## Li2PdSb [F-43m]
HSEsol results
DOS within ~0.2 eV of EF: 0.260 states/eV per atom
mean magnitude of the group velocity on the Fermi surface: 9.618 10⁵ m/s

## ordered Ti0.2Zr0.8 [R-3m]
r2SCAN results
DOS within ~0.2 eV of EF: 1.905 states/eV per atom

## SnPt2Se6 [P-3m1], 8 GPa
r2SCAN+rVV10 results
DOS within ~0.2 eV of EF: 0.174 states/eV per atom

## Sn2TiSe4Te2 [C2/m], 1.5 GPa
HISS results
DOS within ~0.2 eV of EF: 0.253 states/eV per atom

## InGeSb2 [R-3m]
LDA results
DOS within ~0.2 eV of EF: 0.499 states/eV per atom
mean magnitude of the group velocity on the Fermi surface: 10.14 10⁵ m/s

## ZnPt [Pm-3m]
r2SCAN results
DOS within ~0.2 eV of EF: 0.439 states/eV per atom

## Au3Pd [P63/mmc], on the lattice of Au3Cu
AM05 results
DOS within ~0.2 eV of EF: 0.305 states/eV per atom

## In2Al2N3Sb [Pm], +3% equibiaxial strain in (100)
r2SCAN-L results
DOS within ~0.2 eV of EF: 0.121 states/eV per atom
E_strain: 17.54 meV per atom
mean in-plane stress σ∥ (positive = tensile): 5.480 GPa

## HfNbC2 [Pmmn]
r2SCAN+SOC results
DOS within ~0.2 eV of EF: 0.292 states/eV per atom

## Ni7Cu [Fm-3m]
OFR2 results
DOS within ~0.2 eV of EF: 1.235 states/eV per atom
spin polarisation of the electronic states near the Fermi level: -72.78 %
maximum spin magnetic moment on a single atom: 0.613 Bohr magnetons

## HfNbW2C4 [Cmmm], on the lattice of HfNbTi2C4
TM results
DOS within ~0.2 eV of EF: 0.342 states/eV per atom

## antiperovskite Cu3ZnN
SCAN results
DOS within ~0.2 eV of EF: 0.403 states/eV per atom

## VWCu2 [Cmmm], at the lattice parameters of VWIr2
HSE06 results
DOS within ~0.2 eV of EF: 0.731 states/eV per atom
mean magnitude of the group velocity on the Fermi surface: 3.558 10⁵ m/s

## Nb4Ag3 [P6/mmm]
vdW-DF-cx results
DOS within ~0.2 eV of EF: 1.002 states/eV per atom

## TaMo2N3 [Amm2], at the lattice parameters of TaNb2N3
PBEsol results
DOS within ~0.2 eV of EF: 0.538 states/eV per atom
isotropically averaged Drude plasma energy: 5.023 eV
⟨ρλ⟩ (orientational average): 8.888 10⁻¹⁶ Ω m²

## Ru5Ni [P-6m2], at 20 GPa
r2SCAN+rVV10 results
DOS within ~0.2 eV of EF: 0.842 states/eV per atom